## freestanding (001)-oriented monoclinic Hf₀.₅Zr₀.₅O₂ (P21/c) thin film with a thickness of 6 cation layers, Hf/Zr planar ordering, 2×1 surface supercell, bare, 2 Sm_Hf and 1 V_O per 53 Å² cell, dopants in the second cation layer at the face that was at the lower vacuum level before doping
PBEsol on r2SCAN+rVV10 geometries results
remark: the same calculation in r2SCAN+rVV10 missed its lab check; includes a rearrangement of a face with the dopants in the middle
Sm dopant segregation energy from the center of the film (negative favors segregation): 0.048 eV per Sm